Computed values

Task: estimate the optB88-vdW//rev-vdW-DF2 result for CCCHCHO* + O* -> CCCHCO* + OH* on Ir (100) (remark: the same calculation in rev-vdW-DF2 missed its lab check).
Answer: barrier height from the separately adsorbed reactants 1.41 eV

Q: What does optB88-vdW//rev-vdW-DF2 give for the reaction Mo(C6H6)2* + O* → Mo(C6H6)* + cyclo[CH(O)CHCHCHCHCH]* on Mo(111) (remark: the same calculation in rev-vdW-DF2 missed its lab check; the path may rise further; only an estimate, as no saddle converged)?
A: The barrier height from the separately adsorbed reactants is 0.78 eV.

Q: What does optB88-vdW//rev-vdW-DF2 give for the reaction W(CH3)6* + O* → W(CH2)(CH3)5* + OH* on W(110) (remark: the same calculation in rev-vdW-DF2 missed its lab check)?
A: The barrier height from the separately adsorbed reactants is 1.21 eV.

Q: What does optB88-vdW//rev-vdW-DF2 give for the surface reaction MoO2Cl2* + SiI3* → MoO2Cl* + SiClI3* on the mixed Mo/Si-terminated (110) surface of tetragonal MoSi2 (remark: the same calculation in rev-vdW-DF2 missed its lab check)?
A: The barrier height from the separately adsorbed reactants is 1.06 eV.

Task: estimate the optB88-vdW//rev-vdW-DF2 result for the reaction AlI* + H* → Al* + HI* on Al/Cu-terminated η2-CuAl(001) (axes b < c < a) (remark: the same calculation in rev-vdW-DF2 missed its lab check; the path's real top is probably higher; probably too high; only an estimate, as no saddle converged).
Answer: barrier height from the separately adsorbed reactants 1.72 eV

Q: What does r2SCAN+rVV10//rev-vdW-DF2 give for Rh(CH3)(PF3)2* + H* -> Rh(PF3)2* + CH4* on Rh (100) (remark: the same calculation in rev-vdW-DF2 missed its lab check; a bond is so stretched that an adsorbate may be little more than its pieces; the barrier may be far too high, as the path may not begin at the reactant's lowest pose)?
A: The barrier height from the separately adsorbed reactants is 0.86 eV.

Task: estimate the rev-vdW-DF2 result for NH3* + F* -> NH2* + HF* on Pt (111) (remark: this method missed its lab check; a lower minimum lies just before the saddle).
Answer: barrier height from the separately adsorbed reactants 0.53 eV

Task: estimate the rev-vdW-DF2 result for the step Si2H6* + F* → SiH3SiH2* + HF* on Si-terminated TaSi2(10-12) at a pre-existing F coverage of 15.7 per nm² (1.53 nm² of surface per periodic cell) (remark: this method missed its lab check on clean surfaces' barriers; the surface itself rearranges; the layer rearranges into a lower form than its reference; it may split as it lands; the layer rearranges into a higher form than its reference, and a lower one may exist; the layer has a lower arrangement that the search missed; the search may have missed a lower arrangement of the layer; may include a further rebuilding of the surface).
Answer: barrier height from the separately adsorbed reactants 2.88 eV

Q: What does rev-vdW-DF2 give for the reaction Ru(hfac)2(CO)2* + O* → Ru(hfac)2(CO)* + CO2* on Ru(0001) (hfac: hexafluoroacetylacetonate) (remark: this method missed its lab check; a lower path, on which other bonds change too, may exist)?
A: The barrier height from the separately adsorbed reactants is 1.94 eV.

Task: estimate the rev-vdW-DF2 result for the reaction Al(CH3CH(CH2)CH3)2* + Ti(N(CH3)2)2Cl2* → Al(CH3CH(CH2)CH3)2Cl* + Ti(N(CH3)2)2Cl* on Al-terminated Al3Ti(110) (remark: this method missed its lab check; close to its periodic image, so may depend on the cell's size; only an estimate, as no saddle converged).
Answer: barrier height from the separately adsorbed reactants 0.74 eV

Q: What does rev-vdW-DF2 give for the reaction NH3* + O* → NH2* + OH* on Hf/N-terminated HfN(100) (remark: this method missed its lab check; a lower minimum lies just before the saddle; the top lies below the separated reactants or products)?
A: The barrier height from the separately adsorbed reactants is -0.45 eV.

Q: What does RPBE//rev-vdW-DF2 give for the reaction Sc(Me-amd)Cp2* + H* → Sc(Me-amd)(Cp)* + CpH* on Al/Sc-terminated Al3Sc(111) precovered with 6.9 H per nm² (2.03 nm² cell, Me-amd: N,N'-dimethylacetamidinate) (remark: the layer rearranges into a higher form than its reference, and a lower one may exist; the search may have missed a lower arrangement of the layer; the barrier may be too low, as DFT didn't follow the whole path; DFT didn't follow the whole path; the saddle is mainly another motion than the bond's breaking)?
A: The barrier height from the separately adsorbed reactants is 1.49 eV.

Task: estimate the optB88-vdW//rev-vdW-DF2 result for the reaction NH3* + F* → NH2* + HF* on Al-terminated NiAl(100) (remark: the same calculation in rev-vdW-DF2 missed its lab check; a lower minimum lies just before the saddle; a reactant or product has no intact minimum).
Answer: barrier height from the separately adsorbed reactants 1.83 eV

Q: What does rev-vdW-DF2 give for ZrCpCl3* + Al(CH3)2* → ZrCpCl2* + Al(CH3)2Cl* over the Al-terminated D0₂₃-ZrAl3(110) slab (remark: this method missed its lab check; the barrier may be too low, as DFT didn't follow the whole path)?
A: The barrier height from the separately adsorbed reactants is 0.16 eV.

Q: What does RPBE//rev-vdW-DF2 give for the reaction SiH4* + F* → SiH3* + HF* on Si-terminated IrSi(011) (axes b < a < c) precovered with 5.1 F per nm² (1.57 nm² of surface per periodic cell) (remark: an adsorbed state may be short-lived; it may split as it lands; the surface itself rearranges; the layer rearranges into a higher form than its reference, and a lower one may exist; the barrier may be too high, as the path starts above the reactants' lowest state; DFT didn't follow the whole path)?
A: The barrier height from the separately adsorbed reactants is 1.28 eV.

Q: What does RPBE//rev-vdW-DF2 give for NbCl5* + Si* → NbCl4* + SiCl* on Si-terminated NbSi2(10-12) with a Si precoverage of 13.7 per nm² (1.53 nm² of surface per periodic cell) (remark: a ligand has nearly left the adsorbed molecule; the surface itself rearranges; the layer has a lower arrangement that the search missed)?
A: The barrier height from the separately adsorbed reactants is 0.80 eV.